formula; symmetry; system; functional; remark; result
TiRe; Pm-3m; averaged over orientations, single crystal with fully diffuse surfaces; r2SCAN + SOC + a Boltzmann size-effect model; "not checked against measurements; its bulk resistivity comes from a calculation that missed its lab check"; "film resistivity ρ at t = 5 nm, T = 295 K 13.1 μΩ·cm; film resistivity ρ at t = 10 nm, T = 295 K 10.0 μΩ·cm; film resistivity ρ at t = 20 nm, T = 295 K 8.39 μΩ·cm; film resistivity ρ at t = 50 nm, T = 295 K 7.43 μΩ·cm"
NiAs-type CuSn; P6_3/mmc; single-crystalline, specularity parameter p = 0, average over crystal orientations; r2SCAN + SOC + a Boltzmann size-effect model; "not checked against measurements; its bulk resistivity comes from a calculation that missed its lab check"; "film resistivity ρ at t = 5 nm, T = 295 K 14.6 μΩ·cm; film resistivity ρ at t = 10 nm, T = 295 K 10.5 μΩ·cm; film resistivity ρ at t = 20 nm, T = 295 K 8.30 μΩ·cm; film resistivity ρ at t = 50 nm, T = 295 K 6.91 μΩ·cm"
CaF2-type nickel disilicide; -; (110) surface orientation, [1-10] transport direction, no grain boundaries, purely diffuse surface scattering; r2SCAN + a Boltzmann size-effect model; "not checked against measurements; its bulk resistivity comes from a calculation that missed its lab check"; "film resistivity ρ at t = 5 nm, T = 295 K 27.6 μΩ·cm; film resistivity ρ at t = 10 nm, T = 295 K 20.0 μΩ·cm; film resistivity ρ at t = 20 nm, T = 295 K 15.7 μΩ·cm"
tetragonal CaRh2Ge2; I4/mmm; (111) single crystal, in-plane transport perpendicular to [1-10], fully diffuse surface scattering (p = 0); r2SCAN + a Boltzmann size-effect model; "not checked against measurements; its bulk resistivity comes from a calculation that missed its lab check"; "film resistivity ρ at t = 5 nm, T = 295 K 20.7 μΩ·cm; film resistivity ρ at t = 10 nm, T = 295 K 15.3 μΩ·cm; film resistivity ρ at t = 20 nm, T = 295 K 12.3 μΩ·cm"
SrNi2Ge; P63/mmc; (11-20) top surface, current along [1-100], single crystal with fully diffuse surfaces; r2SCAN + a Boltzmann size-effect model; "not checked against measurements; its bulk resistivity comes from a calculation that missed its lab check"; "film resistivity ρ at t = 5 nm, T = 295 K 14.8 μΩ·cm; film resistivity ρ at t = 10 nm, T = 295 K 11.5 μΩ·cm; film resistivity ρ at t = 20 nm, T = 295 K 9.60 μΩ·cm"
hexagonal AlB2 (aluminum diboride); P6/mmm; (10-11) single crystal, in-plane transport perpendicular to [-12-10], fully diffuse surface scattering (p = 0); r2SCAN + a Boltzmann size-effect model; "not checked against measurements; its bulk resistivity comes from a calculation that missed its lab check"; "film resistivity ρ at t = 5 nm, T = 295 K 9.47 μΩ·cm; film resistivity ρ at t = 10 nm, T = 295 K 6.80 μΩ·cm; film resistivity ρ at t = 20 nm, T = 295 K 5.29 μΩ·cm"
hexagonal LiPt; P-6m2; single-crystalline, specularity parameter p = 0, average over crystal orientations; r2SCAN + SOC + a Boltzmann size-effect model; "not checked against measurements; its bulk resistivity comes from a calculation that missed its lab check"; "film resistivity ρ at t = 5 nm, T = 295 K 25.1 μΩ·cm; film resistivity ρ at t = 10 nm, T = 295 K 16.9 μΩ·cm; film resistivity ρ at t = 20 nm, T = 295 K 12.5 μΩ·cm; film resistivity ρ at t = 50 nm, T = 295 K 9.55 μΩ·cm"
L12 HfRh3; -; (110) single crystal, in-plane transport perpendicular to [001], fully diffuse surface scattering (p = 0); r2SCAN + a Boltzmann size-effect model; "not checked against measurements; its bulk resistivity comes from a calculation that missed its lab check"; "film resistivity ρ at t = 5 nm, T = 295 K 19.1 μΩ·cm; film resistivity ρ at t = 10 nm, T = 295 K 15.3 μΩ·cm; film resistivity ρ at t = 20 nm, T = 295 K 13.2 μΩ·cm"
hexagonal Ru2B3; P6_3/mmc; (10-11) single crystal, in-plane transport perpendicular to [-12-10], fully diffuse surface scattering (p = 0); r2SCAN + a Boltzmann size-effect model; "not checked against measurements; its bulk resistivity comes from a calculation that missed its lab check"; "film resistivity ρ at t = 5 nm, T = 295 K 21.3 μΩ·cm; film resistivity ρ at t = 10 nm, T = 295 K 14.8 μΩ·cm; film resistivity ρ at t = 20 nm, T = 295 K 11.3 μΩ·cm"
tetragonal Ru2Al3; I4/mmm; (111) surface orientation, [1-10] transport direction, no grain boundaries, purely diffuse surface scattering; r2SCAN + a Boltzmann size-effect model; "not checked against measurements; its bulk resistivity comes from a calculation that missed its lab check"; "film resistivity ρ at t = 5 nm, T = 295 K 24.0 μΩ·cm; film resistivity ρ at t = 10 nm, T = 295 K 16.3 μΩ·cm; film resistivity ρ at t = 20 nm, T = 295 K 11.7 μΩ·cm"
hexagonal LiPd; P-6m2; (10-10) single crystal, in-plane transport perpendicular to [-12-10], fully diffuse surface scattering (p = 0); r2SCAN + a Boltzmann size-effect model; "not checked against measurements; its bulk resistivity comes from a calculation that missed its lab check"; "film resistivity ρ at t = 5 nm, T = 295 K 40.7 μΩ·cm; film resistivity ρ at t = 10 nm, T = 295 K 26.3 μΩ·cm; film resistivity ρ at t = 20 nm, T = 295 K 18.0 μΩ·cm"
monoclinic Al8Mo3; C2/m; (101) surface orientation, [010] transport direction, no grain boundaries, purely diffuse surface scattering; r2SCAN + a Boltzmann size-effect model; "not checked against measurements; its bulk resistivity comes from a calculation that missed its lab check; it has a gap in HSE06, so may be no metal"; "film resistivity ρ at t = 5 nm, T = 295 K 1430 μΩ·cm; film resistivity ρ at t = 10 nm, T = 295 K 996 μΩ·cm; film resistivity ρ at t = 20 nm, T = 295 K 724 μΩ·cm"
D022 vanadium trialuminide; -; D0_22 structure, (110) single crystal, transport along [1-11], fully diffuse surface scattering (p = 0); r2SCAN + a Boltzmann size-effect model; "not checked against measurements; its bulk resistivity comes from a calculation that missed its lab check"; "film resistivity ρ at t = 5 nm, T = 295 K 100 μΩ·cm; film resistivity ρ at t = 10 nm, T = 295 K 71.1 μΩ·cm; film resistivity ρ at t = 20 nm, T = 295 K 53.4 μΩ·cm"
Sc2RuIn; P4/mmm; (001) top surface, current in that plane and perpendicular to [100], single crystal with fully diffuse surfaces; r2SCAN + a Boltzmann size-effect model; "not checked against measurements; its bulk resistivity comes from a calculation that missed its lab check"; "film resistivity ρ at t = 5 nm, T = 295 K 27.4 μΩ·cm; film resistivity ρ at t = 10 nm, T = 295 K 23.2 μΩ·cm; film resistivity ρ at t = 20 nm, T = 295 K 20.7 μΩ·cm"
theta-CuGa2; -; (110) single crystal, in-plane transport perpendicular to [1-10], fully diffuse surface scattering (p = 0); r2SCAN + a Boltzmann size-effect model; "not checked against measurements; its bulk resistivity comes from a calculation that missed its lab check"; "film resistivity ρ at t = 5 nm, T = 295 K 19.9 μΩ·cm; film resistivity ρ at t = 10 nm, T = 295 K 15.1 μΩ·cm; film resistivity ρ at t = 20 nm, T = 295 K 12.3 μΩ·cm"
orthorhombic V3B4; Immm; (001) single crystal, in-plane transport perpendicular to [100], fully diffuse surface scattering (p = 0); r2SCAN + a Boltzmann size-effect model; "not checked against measurements; its bulk resistivity comes from a calculation that missed its lab check"; "film resistivity ρ at t = 5 nm, T = 295 K 18.8 μΩ·cm; film resistivity ρ at t = 10 nm, T = 295 K 15.2 μΩ·cm; film resistivity ρ at t = 20 nm, T = 295 K 13.2 μΩ·cm"
fcc calcium; -; single-crystalline, specularity parameter p = 0, average over crystal orientations; RPBE + a Boltzmann size-effect model; -; "film resistivity ρ at t = 5 nm, T = 295 K 17.7 μΩ·cm; film resistivity ρ at t = 10 nm, T = 295 K 12.5 μΩ·cm; film resistivity ρ at t = 20 nm, T = 295 K 9.58 μΩ·cm; film resistivity ρ at t = 50 nm, T = 295 K 7.71 μΩ·cm"
ThCr2Si2-type ScCo2Si2; -; (001) surface orientation, [100] transport direction, no grain boundaries, purely diffuse surface scattering; r2SCAN + a Boltzmann size-effect model; "not checked against measurements; its bulk resistivity comes from a calculation that missed its lab check"; "film resistivity ρ at t = 5 nm, T = 295 K 40.0 μΩ·cm; film resistivity ρ at t = 10 nm, T = 295 K 29.9 μΩ·cm; film resistivity ρ at t = 20 nm, T = 295 K 24.2 μΩ·cm"
CsCl-type ScRu; -; single-crystalline, specularity parameter p = 0, average over crystal orientations; r2SCAN + a Boltzmann size-effect model; "not checked against measurements; its bulk resistivity comes from a calculation that missed its lab check"; "film resistivity ρ at t = 5 nm, T = 295 K 13.9 μΩ·cm; film resistivity ρ at t = 10 nm, T = 295 K 10.3 μΩ·cm; film resistivity ρ at t = 20 nm, T = 295 K 8.44 μΩ·cm; film resistivity ρ at t = 50 nm, T = 295 K 7.34 μΩ·cm"
tetragonal ZrCo2Si2; I4/mmm; (110) surface orientation, [1-10] transport direction, no grain boundaries, purely diffuse surface scattering; r2SCAN + a Boltzmann size-effect model; "not checked against measurements; its bulk resistivity comes from a calculation that missed its lab check"; "film resistivity ρ at t = 5 nm, T = 295 K 28.8 μΩ·cm; film resistivity ρ at t = 10 nm, T = 295 K 23.4 μΩ·cm; film resistivity ρ at t = 20 nm, T = 295 K 20.2 μΩ·cm"
orthorhombic Ca2MgPd2; Immm; (111) surface orientation, [1-10] transport direction, no grain boundaries, purely diffuse surface scattering; r2SCAN + a Boltzmann size-effect model; "not checked against measurements; its bulk resistivity comes from a calculation that missed its lab check"; "film resistivity ρ at t = 5 nm, T = 295 K 22.3 μΩ·cm; film resistivity ρ at t = 10 nm, T = 295 K 14.9 μΩ·cm; film resistivity ρ at t = 20 nm, T = 295 K 10.9 μΩ·cm"
CaCu5-type YCu5; P6/mmm; (11-20) top surface, current along [0001], single crystal with fully diffuse surfaces; r2SCAN + a Boltzmann size-effect model; "not checked against measurements; its bulk resistivity comes from a calculation that missed its lab check"; "film resistivity ρ at t = 5 nm, T = 295 K 9.52 μΩ·cm; film resistivity ρ at t = 10 nm, T = 295 K 7.46 μΩ·cm; film resistivity ρ at t = 20 nm, T = 295 K 6.38 μΩ·cm"
PdBi; P63/mmc; averaged over orientations, single crystal with fully diffuse surfaces; r2SCAN + a Boltzmann size-effect model; "not checked against measurements; its bulk resistivity comes from a calculation that missed its lab check"; "film resistivity ρ at t = 5 nm, T = 295 K 21.4 μΩ·cm; film resistivity ρ at t = 10 nm, T = 295 K 16.4 μΩ·cm; film resistivity ρ at t = 20 nm, T = 295 K 13.7 μΩ·cm; film resistivity ρ at t = 50 nm, T = 295 K 12.2 μΩ·cm"
cubic YMgCu4; F-43m; (001) single crystal, in-plane transport perpendicular to [110], fully diffuse surface scattering (p = 0); r2SCAN + a Boltzmann size-effect model; "not checked against measurements; its bulk resistivity comes from a calculation that missed its lab check"; "film resistivity ρ at t = 5 nm, T = 295 K 21.0 μΩ·cm; film resistivity ρ at t = 10 nm, T = 295 K 17.7 μΩ·cm; film resistivity ρ at t = 20 nm, T = 295 K 15.6 μΩ·cm"